{"formula": "CoNiSi₂ (cobalt nickel silicide)", "sg": "P2₁", "case": "(001)-oriented surface, 17.9 Å film", "xc": "optB86b-vdW", "average DOS within approximately ±0.2 eV of the Fermi level [states/eV per atom]": 0.480}
{"formula": "Ge₂Sn₃SiN₈", "sg": "C2", "xc": "SevenNet-l3i5 (machine-learned potential)", "Hill-averaged shear modulus GH [GPa]": 58.94, "modulus of elasticity (Hill average) [GPa]": 155.9, "Γ-point frequency of the computational cell's topmost phonon branch [cm-1]": 784.6, "Hill-averaged Poisson ratio": 0.323, "empirically estimated Vickers hardness [GPa]": 8.900, "longitudinal wave speed cL in a polycrystal [km s⁻¹]": 6.263}
{"formula": "LiAg₂ intermetallic", "sg": "P3̄m1", "xc": "revPBE+D3(BJ)", "average DOS within approximately ±0.4 eV of the Fermi level [states/eV per atom]": 0.296}
{"formula": "AgCrTiS₄ (silver chromium titanium sulfide)", "sg": "Imma", "xc": "r²SCAN", "cell volume per atom [Å³ per atom]": 19.2}
{"formula": "Ag₃Zn₃CdSn intermetallic", "sg": "Pmm2", "case": "substitutional Sb impurity at the Sn site (Sb_Sn), 1 in 4", "xc": "r²SCAN", "remark": "doubtful: it includes the strain energy of another functional's geometry", "substitution energy [eV]": 0.14}
{"formula": "Ag₂Al₂Se₃S", "sg": "C2", "xc": "GGA-PBEsol", "calculated density [g/cm3]": 4.843, "mean distance to the closest neighbouring atom [Å]": 2.375, "a [Å]": 12.28, "b-axis length [Å]": 5.890, "c [Å]": 5.785, "lattice angle β of the conventional cell [deg]": 118.0}
{"formula": "LuNi₂B₂C(100) surface", "sg": "I4/mmm", "case": "6.8 Å film", "xc": "LDA", "average DOS within approximately ±0.2 eV of the Fermi level [states/eV per atom]": 0.474}
{"formula": "MgScGaO4", "sg": "R3m", "xc": "GGA-PBEsol", "lowest zone-center optical phonon frequency (negative if imaginary) [cm-1]": 120.4}
{"formula": "CrSe₂ (chromium selenide)", "sg": "P6₃/mmc", "case": "under +1% of biaxial strain in the (0001) plane", "xc": "rev-vdW-DF2", "a [Å]": 3.227, "c [Å]": 12.68}
{"formula": "GaAlBi₂ intermetallic", "sg": "P3m1", "xc": "optB88-vdW", "computed bandgap energy [eV]": 0.00}
{"formula": "HgZnS₂ (mercury zinc sulfide)", "sg": "P3m1", "xc": "SevenNet-0 (machine-learned potential)", "lowest zone-center optical phonon frequency (negative if imaginary) [cm-1]": 45.87}
{"formula": "Bi₂Sb₂As₂Se₂Te₇", "case": "substitutional I impurity at the Se site (I_Se) (6-fold site) in a sheet, 1 in 4", "xc": "GGA-PBE", "remark": "doubtful", "electron work function [eV]": 4.20}